ZnCl6 in P-1
functional: r2SCAN+rVV10
valence-band separation Ev1 − Ev2: 0.10 eV